{"compound": "Hg2I3Cl", "space_group": "C2", "method": "HSE06+D3", "theoretical band gap [eV]": 2.28}
{"compound": "RbBiTe2", "space_group": "R-3m", "method": "r²SCAN", "theoretical band gap [eV]": 1.35}